First-principles data

Task: estimate the r²SCAN+SOC result for a neutral Mg-on-In antisite in Mg2La3Pt2AuIn (space group Amm2) (36-atom cell, from the pure elements) (remark: doubtful: it includes the strain energy of another functional's geometry).
Answer: formation energy E_f 0.43 eV

Q: What does r2SCAN give for a slab model of the (0001) surface of In3Ir2 (ca. 11 Å thick)?
A: The calculated band-gap energy is 0.00 eV.

Task: estimate the PBEsol result for a cubic AgPdSr2(110) slab (space group Fm-3m) (film thickness 5.3 Å) (remark: doubtful).
Answer: electronic DOS in a window of about ±0.2 eV centered on the Fermi energy 0.568 states/eV per atom

Task: estimate the HSE06 result for P substituting for N in Sc8C4N (space group R-3m) (1 in 4) (remark: doubtful: the average over energy may be far from the value at the Fermi level itself, and can even change the other way).
Answer: electronic DOS in a window of about ±0.4 eV centered on the Fermi energy 0.362 states/eV per atom